| crystal | symmetry | system | functional | remark | result |
|---|---|---|---|---|---|
| amorphous Al2O3 bearing 7.2 OH groups per square nanometer | - | C atom (bonded to 2 H and 2 C; one of 2 alike) of intact adsorbed BuNH2, surface coverage 0.90 nm⁻² | PBEsol ΔSCF on r2SCAN+rVV10 geometries | one small patch, and a learned potential made the glass; the surface is metastable, as it has a lower form | C 1s core-electron binding energy (CEBE) from the adsorbate-free substrate's vacuum level on a scale anchored to one measured line 290.36 eV |
| gaseous Ge(NHMe)(NEtMe) | - | name: (ethylmethylamido)(methylamido)germanium | PBE0-D3(BJ)//ωB97X-D3(BJ) | not checked against measurements | ionization energy without geometry relaxation 7.68 eV; AIE 7.31 eV |
| low-density a-InGaZnO4 (ρ = 4.75 g/cm³) | - | Zn atom (bonded to 3 O; 3.21 Å from the defect) at an O vacancy holding one H (charge -1; as H on metal; the missing O was bonded to 1 In and 2 Ga; nearest metals Ga at 1.6 Å, Ga at 1.8 Å, In at 2.3 Å, Zn at 3.2 Å and Zn at 3.2 Å) | r²SCAN | such values missed their lab check; a learned potential made the glass; metals trap two of the electrons, and in HSE06 such forms are almost never as stable as charge +1 | C_Q(⁶⁷Zn) 51.0 MHz; electric field gradient asymmetry parameter 0.39 |
| gaseous AlEt2 | - | name: diethylaluminium | PBE0-D3(BJ)//ωB97X-D3(BJ) | not checked against measurements | ionization energy without geometry relaxation 6.87 eV; E(neutral) − E(anion) with both at the neutral equilibrium geometry 0.59 eV; adiabatic electron affinity (EA_a) 0.87 eV; first VDE of the corresponding monoanion 1.08 eV |
| Mo(110), with half a layer of O in threefold hollows (2×1) | - | surface Mo atom (bonded to 2 O and 10 Mo, and to O of the adsorbate; 1.1 Å below the adsorbate-free surface's top heavy atom) beside reacted MeSO3H (split into CH3O3S (on Mo) and H (on O)), coverage 0.89 per nm² | RPBE ΔSCF on r2SCAN+rVV10 geometries | its lab check passed, but had no case like this; other products may be lower | binding energy E_b of the molybdenum 3d5/2 level with respect to the Fermi energy after calibration to one experimental line 228.35 eV; ΔBE(Mo 3d5/2) vs. the substrate peak 0.45 eV |
| siloxane-bridged α-quartz SiO2(0001) with 1.4 HF/nm² adsorbed on the bare surface | - | surface unit cell of 1.44 nm² | r2SCAN+rVV10 | a rebuilt layer, which a real surface needn't reach; from a provisional projection | average F–Si ICOHP of added F bonded to 1 Si -9.27 eV; ICOBI-derived mean bond order of F–Si bonds formed by added F having 1 Si in the first coordination shell 0.70 |
| amorphous In-Zn oxide (In:Zn = 1:3) | - | O atom (bonded to 1 In and 3 Zn; 2.70 Å from the defect) at interstitial H (charge -1; as a hydroxyl; nearest metals Zn at 2.2 Å, Zn at 2.4 Å, Zn at 2.4 Å, Zn at 2.4 Å and Zn at 2.4 Å) | r²SCAN | such values missed their lab check; a learned potential made the glass; it may ionize in a larger cell; metals trap two of the electrons, and in HSE06 such forms are almost never as stable as charge +1 | ¹⁷O quadrupolar coupling constant C_Q -0.90 MHz; electric field gradient asymmetry parameter 0.48 |
| diamond cubic Si | Fd-3m | Er on Si's site, charge -1, Er relaxed off the site, no free-carrier scattering, 1e20 defects/cm³ | r2SCAN + T-matrix and Boltzmann transport | this method missed its lab check on dopants that give free carriers; rough, as an atom is too loosely held to be harmonic | phononic thermal conductivity k_ph at 200 K 41.1 W/(m K); phononic thermal conductivity k_ph at 400 K 30.1 W/(m K); phononic thermal conductivity k_ph at 600 K 24.2 W/(m K) |
| gas-phase reaction Te(OtBu)2 + NH3 → Te(NH2)(OtBu) + tBuOH | - | - | PBE0-D3(BJ) | - | magnitude of the imaginary frequency at the transition state 229 1/cm; r‡(N···H), breaking 1.472 angstrom; r‡(Te···O), breaking 2.223 angstrom; forming O-H bond length in the transition state 1.065 angstrom; forming Te-N bond length in the transition state 2.238 angstrom |
| free-standing HfO2 slab (parent phase: tetragonal P42/nmc, orientation: (101), cation layers: 5) | - | 2 adsorbed H2O per face per 45 Å² surface unit cell, indices based on a 3.6 × 3.6 × 5.2 Å unit cell | one-shot HSE06 on r2SCAN+rVV10 orbitals and geometries | not checked against measurements; it may have no barrier to the lower form; sensitive to the arrangement of H; only metastable | ionisation potential shift relative to the clean slab (measured from the bulk valence band maximum, averaged over the two faces) -0.30 eV |
| gas-phase ligand-exchange intermediate (reactants Ta(CH3)3Cl2 + AlH3, products TaH(CH3)2Cl2 + AlH2(CH3)) | - | singlet state, after bond formation but before bond cleavage | r2SCAN-D4//ωB97X-D3(BJ) | not checked against measurements | H(298 K) − ΣH(free reactants, 298 K) -71.4 kJ mol⁻¹ |
| the gas-phase dissociative ionization e⁻ + Ni(CO)3(PH3) → Ni(CO)3 + PH3⁺ + 2 e⁻ | - | - | PBE0-D3(BJ)//ωB97X-D3(BJ) | not checked against measurements | reaction threshold energy from thermochemistry at 0 K 10.70 eV |
| polar Pca2₁ Hf0.5Zr0.5O2 containing Ca on 3.12% of cation sites together with compensating O-site vacancies on 1.56% of O sites | - | uniform switching through the tetragonal structure, (111) film, ε_biax = +2%, one quasirandom Zr16Hf15CaO63 cell | GGA-PBEsol | the same calculation in r2SCAN+rVV10 missed its lab check; the tetragonal structure is no minimum here, so the path may pass by others; real films switch at far lower fields | intrinsic coercive field for forward switching, from the steepest slope of the energy path 8.1 MV/cm; backward-switching intrinsic E_c, from the steepest gradient of the energy–polarization path 5.0 MV/cm |
| gas-phase reaction HfCp(NMe2)3 → HfCpH(NMe2)2 + MeN=CH2 | - | - | transition-state theory on ωB97M-V//PBE0-D3(BJ) | not checked against measurements | log10 of the first-order rate coefficient at the high-pressure limit, in s⁻¹, at 200 °C -8.5; log10 of the first-order rate coefficient at the high-pressure limit, in s⁻¹, at 300 °C -4.8; log10 of the first-order rate coefficient at the high-pressure limit, in s⁻¹, at 400 °C -2.2 |
| adsorbate-free W(110) | - | O atom (bonded to C, and to W of the surface) of intact adsorbed Mo(CO)6, surface coverage 0.88 nm⁻² | RPBE ΔSCF on r2SCAN+rVV10 geometries | its lab check passed, but had no case like this; at best metastable, as a reacted form is lower | binding energy E_b of the oxygen 1s level with respect to the Fermi energy after calibration to one experimental line 530.65 eV |
| gas-phase negative ion production via e⁻ + CF3CH=CHF → CF3CCHF + H⁻ | - | parent molecule: (E)-1,3,3,3-tetrafluoropropene | CCSD(T)//ωB97X-D3(BJ) | not checked against measurements | reaction threshold energy from thermochemistry at 0 K 4.28 eV |